First-principles data

[r2SCAN+rVV10] antipolar orthorhombic (Pbca) Hf0.5Zr0.5O2 with Zn on 6.25% of the cation sites and compensating vacancies on 3.12% of the O sites, stress-free, one quasi-random Hf15Zr15Zn2O62 cell: effective CN of O = 3.4, mean bond distance of O to its bonded neighbours = 2.131 Å
[r2SCAN+rVV10] La-substituted polar orthorhombic Hf0.5Zr0.5O2 with La on 6.25% of cation sites and 1.56% of the O sites vacant to compensate it, stress-free, one quasi-random Hf15Zr15La2O63 cell: effective CN of O = 3.3, mean bond distance of O to its bonded neighbours = 2.141 Å
[r2SCAN+rVV10] lanthanum-doped wurtzite Zn0.67Mg0.33O (8.33% of the cation sites) with 4.17% compensating cation vacancies, stress-free, one quasi-random Zn26Mg16La4O48 cell: effective CN of O = 3.7, mean bond distance of O to its bonded neighbours = 1.986 Å
[r2SCAN+rVV10] antipolar orthorhombic (Pbca) Hf0.5Zr0.5O2 with Ce on 18.8% of the cation sites, stress-free, one quasi-random Hf13Zr13Ce6O64 cell: effective CN of O = 3.4, mean bond distance of O to its bonded neighbours = 2.164 Å
[r2SCAN+rVV10] t-Hf0.5Zr0.5O2:Y (P42/nmc) with 6.25% Y on the cation sublattice and 1.56% charge-compensating V_O on the O sublattice, clamped to the polar phase's (111) plane at +1% biaxial strain, in its own lowest orientation, one quasi-random Hf15Zr15Y2O63 cell (remark: the tetragonal cell is distorted, and is tetragonal only on average): effective CN of O = 3.4, mean bond distance of O to its bonded neighbours = 2.150 Å
[r2SCAN+rVV10] polar orthorhombic (Pca21) Hf0.5Zr0.5O2 with Ge on 6.25% of the cation sites, (001) film at +2% biaxial strain, one quasi-random Hf15Zr15Ge2O64 cell: effective CN of O = 3.1, mean bond distance of O to its bonded neighbours = 2.113 Å
[r2SCAN+rVV10] Sn-substituted Hf0.5Zr0.5O2 (monoclinic, P21/c) with a Sn cation fraction of 12.5%, stress-free, one quasi-random Hf14Zr14Sn4O64 cell: effective CN of O = 3.4, mean bond distance of O to its bonded neighbours = 2.132 Å
[r2SCAN+rVV10] antipolar orthorhombic (Pbca) Hf0.5Zr0.5O2 with Ce on 37.5% of the cation sites, stress-free, one quasi-random Ce12Hf10Zr10O64 cell: effective CN of O = 3.4, mean bond distance of O to its bonded neighbours = 2.193 Å
[r2SCAN+rVV10] antipolar Pbca ZrO2 co-doped with 6.25% Y and 3.12% Ce on the cation sublattice and charge-compensated by 1.56% vacancies on the O sublattice, stress-free, one quasi-random Zr29Y2CeO63 cell: effective CN of O = 3.4, mean bond distance of O to its bonded neighbours = 2.153 Å
[r2SCAN+rVV10] cation-codoped polar orthorhombic HfO2 containing In (6.25% of cation sites) and Ta (6.25% of cation sites), stress-free, one quasi-random Hf28In2Ta2O64 cell: effective CN of O = 3.4, mean bond distance of O to its bonded neighbours = 2.125 Å
[r2SCAN+rVV10] polar orthorhombic (Pca21) Hf0.5Zr0.5O2 with Ga on 6.25% of the cation sites and compensating vacancies on 1.56% of the O sites, clamped to the polar phase's (001) plane at +2% biaxial strain, in its own lowest orientation, one quasi-random Hf15Zr15Ga2O63 cell: effective CN of O = 3.2, mean bond distance of O to its bonded neighbours = 2.126 Å
[r2SCAN+rVV10] monoclinic (P21/c) HfO2 with Al on 12.5% and Ge on 6.25% of cation sites and compensating vacancies on 3.12% of O sites, stress-free, one quasi-random Hf26Al4Ge2O62 cell: effective CN of O = 3.1, mean bond distance of O to its bonded neighbours = 2.053 Å
[r2SCAN+rVV10] cation-codoped polar orthorhombic HfO2 containing In (12.5% of cation sites) and Ta (12.5% of cation sites), stress-free, one quasi-random Hf24In4Ta4O64 cell: effective CN of O = 3.3, mean bond distance of O to its bonded neighbours = 2.120 Å
[r2SCAN+rVV10] tetragonal HfO2 (P42/nmc) whose cation sites are 12.5% La and 6.25% Ge and whose O sites are 3.12% vacant for charge compensation, stress-free, one quasi-random Hf26La4Ge2O62 cell (remark: the tetragonal cell is distorted, and is tetragonal only on average): effective CN of O = 3.0, mean bond distance of O to its bonded neighbours = 2.107 Å
[r2SCAN+rVV10] vacancy-compensated La-doped Hf0.5Zr0.5O2 in the antipolar Pbca structure, 6.25% La on cation sites, 1.56% V_O on O sites, clamped to the polar phase's (111) plane at -1% biaxial strain, in its own lowest orientation, one quasi-random Hf15Zr15La2O63 cell: effective CN of O = 3.4, mean bond distance of O to its bonded neighbours = 2.137 Å
[r2SCAN+rVV10] rock-salt Zn0.67Mg0.33O with 2.08% Ge substitution and 2.08% compensating cation vacancies (both per cation site), stress-free, one quasi-random Zn30Mg16GeO48 cell: effective CN of O = 5.8, mean bond distance of O to its bonded neighbours = 2.107 Å